DFT results

SrCuGa2Si [Imm2]; r²SCAN; electrons per atom (filled shells, Si 3p) 3.3; band centre from the Fermi level (filled shells, Si 3p) -3.24 eV